formula & space group & case & method & strong-absorption edge at α = 10 × 10⁴ cm⁻¹ [eV] & 589 nm reflectivity [%] & refractive index at a wavelength of 589 nm & extinction coefficient k at 589 nm & refractive index at a wavelength of 193 nm & extinction coefficient k at 193 nm \\
\hline
Sr$_{2}$Te$_{3}$Se$_{3}$ & Cm & - & DFT (PBEsol) & 1.203 & 53.57 & 5.051 & 2.627 & 1.505 & 1.747 \\
double perovskite NaMgLaTeO$_{6}$ & - & vanadium on the Te site, 1 in 4 & r2SCAN meta-GGA & 3.865 & 10.25 & 1.934 & 0.105 & 1.994 & 0.560 \\
MgBe$_{3}$Ge$_{4}$P$_{8}$ & C2 & - & GW (G₀W₀@r²SCAN) & 3.091 & 28.39 & 3.281 & 0.004 & 2.151 & 2.952 \\
Mg3ZnCd2S4Se2 & P1 & - & DFT (PBEsol) & 3.430 & 21.29 & 2.712 & 0.038 & 2.208 & 1.731 \\